First-principles data

optB88-vdW//rev-vdW-DF2 run on Ti(CH3CH(CH3)O) adsorbed on Si/Ti-terminated C54-TiSi2(131) (axes a < b < c) (remark: the same calculation in rev-vdW-DF2 missed its lab check) finished: energy of formation from Ti(s), CH4(g), H2O(g) and H2(g) = -0.31 eV
rev-vdW-DF2 run on Cu(111) with adsorbed CH2C(N)CH2O (remark: this method missed its lab check) finished: formation energy relative to CH4(g), NH3(g), H2O(g) and H2(g) = 4.83 eV
HSE06 (relaxed in HSE06) run on interstitial Cl in amorphous In-Ga oxide (In:Ga = 1:5), at a site where it rests at charge -1 as a chloride ion, with Cl bonded to In at 2.54 Å, Ga at 2.66 Å, Fermi level at the conduction band minimum, against ½Cl2 (remark: a learned potential made the glass; not checked against measurements; one site in one model) finished: E^f (q = -1) = -0.69 eV
r2SCAN+rVV10//rev-vdW-DF2 run on Rh(211) with adsorbed COH (remark: the same calculation in rev-vdW-DF2 missed its lab check; the slab's lower magnetic state isn't used) finished: reaction energy to form it from the gases CH4, H2O and H2 = 0.97 eV
HSE06 run on a-In-Zn-O (In:Zn = 5:1) containing an O_i defect, mean over 3 sites with 3 In + 1 Zn around the defect's anion, Fermi level at the conduction band minimum, against ½O2 (remark: a learned potential made the glass; not checked against measurements, and a related check on crystals missed) finished: E^f (q = -2) = -0.43 eV
rev-vdW-DF2 run on MoCpN adsorbed on Mo/N-terminated β-Mo2N(001) (remark: this method missed its lab check) finished: energy of formation from Mo(s), CH4(g), NH3(g) and H2(g) = 4.57 eV
HISS run on a-Ga-Zn-O (Ga:Zn = 1:2) containing an Cl_i defect, site that at charge -1 holds Cl as chloride bridging three Zn cations at 2.41, 2.42 and 2.47 Å, Fermi energy at the conduction band bottom, half of one Cl2 molecule as reference (remark: a learned potential made the glass; not checked against measurements; one site in one model) finished: E^f (q = -1) = -2.27 eV
optB88-vdW//rev-vdW-DF2 run on Al(dmap) adsorbed on Al-terminated θ-CuAl2(001), dmap: 1-dimethylamino-2-propoxide (remark: the same calculation in rev-vdW-DF2 missed its lab check) finished: energy of formation from Al(s), CH4(g), H2O(g), NH3(g) and H2(g) = 2.12 eV
r2SCAN+rVV10//rev-vdW-DF2 run on atomic Co adsorbed on Co/Si-terminated CoSi2(110) (remark: the same calculation in rev-vdW-DF2 missed its lab check) finished: formation energy with respect to Co(s) = -1.08 eV
DD-PBE0 run on N_O defect in a-In-Ga-Zn-O with a cation ratio of In:Ga:Zn = 10:1:1, site average, E_F at the conduction-band edge, referenced to ½N2 and ½O2 (remark: a learned potential made the glass; not checked against measurements, and a related check on crystals missed) finished: E^f (q = +1) = 5.37 eV, E^f (q = -1) = 4.01 eV
RPBE//rev-vdW-DF2 run on H atom adsorbed on Ir(111) at a NH precoverage of 3.9 nm⁻², A = 1.03 nm² (remark: the same calculation in rev-vdW-DF2 missed its lab check on clean surfaces; the layer has a lower arrangement that the search missed; the search may have missed a lower arrangement of the layer) finished: ΔE_f (vs. H2(g)) = -0.28 eV, weakening of adsorption relative to the clean surface (positive if weaker) = 0.10 eV
HSE06 run on chlorine interstitial defect in amorphous In-Ga-Zn oxide of metal composition In:Ga:Zn = 3:1:1, at a site where it rests at charge -1 as a chloride ion, with Cl bonded to In at 2.56 Å, Zn at 2.85 Å, In at 2.93 Å, Fermi level at the conduction band minimum, against ½Cl2 (remark: a learned potential made the glass; not checked against measurements; one site in one model; includes a lasting rearrangement of the glass) finished: E^f (q = -1) = -0.36 eV
RPBE//rev-vdW-DF2 run on CH3N(CH3)CH2CN(CH3)CH3 adsorbed on Al/Ni-terminated NiAl(110) (remark: the same calculation in rev-vdW-DF2 missed its lab check) finished: reaction energy to form it from the gases CH4, NH3 and H2 = 8.54 eV
rev-vdW-DF2 run on Ni/Si-terminated NiSi(111) with adsorbed CH3CCHC(CH2)O (remark: this method missed its lab check) finished: reaction energy to form it from the gases CH4, H2O and H2 = 4.04 eV
r2SCAN run on vacant Si site near the boundary between Si4O5N2 and a Si(001) substrate, Si side of interface 2, depth 3.3 Å, site with 4 Si neighbors, E_F = E_VBM of Si, Si reference (remark: one site in one model; includes a wider rearrangement of the stack; not converged with the cell's size; not checked against measurements) finished: defect formation energy E_f for q = +2 = 3.00 eV
r2SCAN+rVV10//rev-vdW-DF2 run on Ru(cyclo[CCHCHCHCH])Cp adsorbed on Ru/Si-terminated CsCl-type RuSi(110) (remark: the same calculation in rev-vdW-DF2 missed its lab check) finished: reaction energy of formation from solid ruthenium, gaseous CH4 and gaseous H2 = 11.93 eV
HSE06 run on F occupying the oxygen site in underdense a-InGaZnO4 (ρ = 5.24 g cm⁻³), O site originally coordinated by Ga (1.82 Å), Zn (1.90 Å) and In (2.11 Å), E_F at the CBM, referenced to ½F2 and ½O2 (remark: a learned potential made the glass; not checked against measurements; one site in one model) finished: E^f (q = +1) = -0.58 eV
r2SCAN+rVV10//rev-vdW-DF2 run on Al(CH3CH(CH2)CH3)(EtCp) adsorbed on Al-terminated RuAl(100) (remark: the same calculation in rev-vdW-DF2 missed its lab check) finished: reaction energy of formation from solid aluminum, gaseous CH4 and gaseous H2 = 9.50 eV
RPBE//rev-vdW-DF2 run on COOH adsorbed on Mo(110) precovered with 2.3 (Cp) per nm², 1.75 nm² cell (remark: the same calculation in rev-vdW-DF2 missed its lab check on clean surfaces) finished: reaction energy to form it from the gases H2O, CH4 and H2 = 1.66 eV
HISS run on an O vacancy near the interface of HfO2/SiO2 on Si(001), 0.9 Å into the amorphous SiO2 from interface 4, the lower (001) face of Si against SiO2, at a site bonded to 2 Si, Fermi level at the VBM of Si, against O2 molecules (remark: one site in one model; not converged with the cell's size; not checked against measurements) finished: defect formation energy E_f for q = +2 = 5.91 eV
HISS run on O vacancy in the vicinity of the a-In3GaZn2O8/a-HfO2 interface, with the Fermi level at the a-In3GaZn2O8 VBM and O2 molecules as reference state, 2.8 Å into a-In3GaZn2O8 from interface 2, bonds to 3 indium and 1 zinc (remark: one site in one model; a lower structure may be missing; not checked against measurements) finished: defect formation energy E_f for q = +2 = -1.23 eV
HSE06 run on Cl on O's site in amorphous Ga-Zn oxide (Ga:Zn = 2:1), at an O site originally bonded to Ga at 1.86 Å, Ga at 1.92 Å, Ga at 2.02 Å, Fermi level at the conduction band minimum, against ½Cl2 and ½O2 (remark: a learned potential made the glass; not checked against measurements; one site in one model) finished: E^f (q = +1) = 2.43 eV, E^f (q = -1) = 2.50 eV
RPBE//rev-vdW-DF2 run on Al(C2H5)Br/γ-TiAl(110) (Al-terminated) (remark: the same calculation in rev-vdW-DF2 missed its lab check) finished: energy of formation from Al(s), HBr(g), CH4(g) and H2(g) = -0.28 eV
optB88-vdW//rev-vdW-DF2 run on CHNH2 adsorbed on Al/Rh-terminated RhAl(110) (remark: the same calculation in rev-vdW-DF2 missed its lab check) finished: reaction energy to form it from the gases CH4, NH3 and H2 = 1.19 eV
RPBE//rev-vdW-DF2 run on Co/Si-terminated CoSi(100) with adsorbed CH3NHCCH2 (remark: the same calculation in rev-vdW-DF2 missed its lab check) finished: reaction energy to form it from the gases CH4, NH3 and H2 = 3.83 eV
HSE06 run on O vacancy near the interface of SiO2 on Si(001) under 1.5% biaxial compression, 2.7 Å into a-SiO2 from interface 1, 2 Si neighbors, E_F = E_VBM(Si), O2 molecule reference (remark: one site in one model; not checked against measurements) finished: defect formation energy E_f for q = 0 = 5.36 eV
RPBE on r2SCAN geometries run on niobium diboride (NbB2) [P6/mmm], neutral Nb monovacancy (remark: not checked against measurements) finished: formation energy referenced to bulk Nb = 1.36 eV
RPBE//rev-vdW-DF2 run on adsorbed MoH on silicon-terminated MoSi2(10-11) (hexagonal polymorph) (remark: the same calculation in rev-vdW-DF2 missed its lab check) finished: energy of formation from Mo(s) and H2(g) = 0.75 eV
HISS run on F on O's site in amorphous In-Ga-Zn oxide (In:Ga:Zn = 5:1:3), at an O site originally bonded to Ga at 1.85 Å, Zn at 1.94 Å, Zn at 1.95 Å, Fermi level at the conduction band minimum, against ½F2 and ½O2 (remark: a learned potential made the glass; not checked against measurements; one site in one model) finished: E^f (q = +1) = -0.15 eV, E^f (q = -1) = 0.44 eV
rev-vdW-DF2 run on CH2NH2 adsorbed on N-terminated ε-TaN(10-11) (remark: this method missed its lab check) finished: reaction energy to form it from the gases CH4, NH3 and H2 = -0.61 eV
r2SCAN+rVV10//rev-vdW-DF2 run on atomic H on the mixed N/Ti-terminated TiN(100) surface (remark: the same calculation in rev-vdW-DF2 missed its lab check) finished: ΔE_f (vs. H2(g)) = 0.09 eV
r2SCAN run on interstitial O2 in a-InGaZnO with In:Ga:Zn = 2:3:1, relative to gas-phase O2 with the Fermi level at the bottom of the conduction band, in the configuration beside a void that for defect charge 0 is triplet O2, one oxygen atom bonded to indium at 2.56 Å and the other to no metal (remark: a learned potential made the glass; not checked against measurements, and a related check on crystals missed; without dispersion; one site in one model) finished: E^f (q = 0) = 0.77 eV, E^f (q = -1) = 0.45 eV, E^f (q = -2) = -0.08 eV